diamond cubic silicon [No. 227], (100) surface plane by r2SCAN meta-GGA => surface formation energy 1.49 J/m2 [lab value: surface energy = 1.36 J/m² (diamond, single crystal, (100) face)]
ScAu2In [Fm-3m], (331) surface by DFT (PBEsol) => surface formation energy 1.19 J/m2
Ba2CuO2Br [R-3m], (10-11) surface by r2SCAN+rVV10 => surface formation energy 0.66 J/m2
La3OTl [No. 221], (100) surface plane by r2SCAN+rVV10 => surface formation energy 1.05 J/m2
NbSi31 [No. 217], (110) surface plane by r2SCAN meta-GGA (remark: perhaps lowered by a distortion) => surface formation energy 1.42 J/m2
Au2Sc2Sn [No. 127], (110) surface plane by r2SCAN meta-GGA => surface formation energy 1.25 J/m2
osmium diboride [No. 194], (10-11) surface plane by r2SCAN+rVV10 => surface formation energy 2.77 J/m2
LiRuSc2 [No. 225], (331) surface plane by r2SCAN meta-GGA => surface formation energy 1.41 J/m2
BaIn2Rh [No. 63], (112) surface plane by r2SCAN+rVV10 => surface formation energy 0.91 J/m2